{"formula": "tetragonal GePbSi2Sn4", "sg": "I-4", "xc": "r2SCAN", "calculated density [g/cm³]": 5.601, "mean NN distance [Å]": 2.651, "a [Å]": 6.223, "cell length c [Å]": 12.41, "average distance d_avg from Ge to the 4 nearest atoms [Å]": 2.683, "average distance d_avg from Pb to the 4 nearest atoms [Å]": 2.859}
{"formula": "rhombohedral CdMgTe5Zn3", "sg": "R3m", "xc": "r2SCAN", "calculated density [g/cm³]": 5.217, "mean NN distance [Å]": 2.682, "a [Å]": 4.421, "cell length c [Å]": 54.76, "mean Te-site bond distance (CN = 4) [Å]": 2.719}
{"formula": "CoPdSn2", "sg": "P-3m1", "xc": "r2SCAN", "calculated density [g/cm³]": 9.120, "mean NN distance [Å]": 2.614, "a [Å]": 3.957, "cell length c [Å]": 5.408, "mean Pd-site bond distance (CN = 8) [Å]": 2.725}
{"formula": "cubic CdNiPbRu", "sg": "F-43m", "xc": "r2SCAN", "calculated density [g/cm³]": 12.05, "mean NN distance [Å]": 2.778, "a [Å]": 6.416, "mean Ru-site bond distance (CN = 8) [Å]": 2.778}
{"formula": "monoclinic Al2Nb", "sg": "P2/m", "xc": "r2SCAN", "calculated density [g/cm³]": 4.932, "mean NN distance [Å]": 2.711, "a [Å]": 5.013, "cell parameter along the b axis [Å]": 2.850, "cell length c [Å]": 6.938, "lattice angle β of the conventional cell [degrees]": 93.97}
{"formula": "Ta2TiGeSi5", "sg": "C2", "xc": "r2SCAN", "calculated density [g/cm³]": 7.911, "mean NN distance [Å]": 2.574, "a [Å]": 4.772, "cell parameter along the b axis [Å]": 8.304, "cell length c [Å]": 6.598, "lattice angle β of the conventional cell [degrees]": 90.06}
{"formula": "cubic magnesium silicide (Mg2Si)", "sg": "Fm-3m", "case": "+2% (110) biaxial strain", "xc": "r2SCAN", "calculated density [g/cm³]": 1.947, "mean NN distance [Å]": 2.748, "d_min(Mg–first shell) [Å]": 2.748, "longest Mg bond length in the first coordination shell [Å]": 2.792, "lattice strain perpendicular to the (110) planes [%]": -0.750, "lab value": "unstrained Mg2Si (Fm-3m): density = 2 g/cm³ (300 K, X-ray)"}
{"formula": "CuAu-ordered AlGaN2", "sg": "P-4m2", "xc": "r2SCAN", "calculated density [g/cm³]": 4.746, "mean NN distance [Å]": 1.906, "average distance d_avg from Al to the 4 nearest atoms [Å]": 1.891, "average distance d_avg from Ga to the 4 nearest atoms [Å]": 1.951}